TiLi$_{2}$N$_{2}$ in P-3m1, +2.4% uniaxial strain parallel to [1-100]
functional: LDA+U
remark: without LO-TO splitting
highest zone-center phonon frequency: 689 cm-1

BiZr$_{2}$Sb in R3m, -2.25% uniaxial strain parallel to [0001]
functional: PBEsol
remark: without LO-TO splitting
highest zone-center phonon frequency: 223 cm-1

CsK2I3 in P-3m1
functional: PET-MAD-S 1.6+D3(BJ) (machine-learned potential)
remark: without LO-TO splitting
highest zone-center phonon frequency: 128 cm-1

Sn$_{2}$O$_{3}$ in R-3, +2.4% biaxial strain in (0001), no Poisson relaxation
functional: rVV10
remark: without LO-TO splitting
highest zone-center phonon frequency: 561 cm-1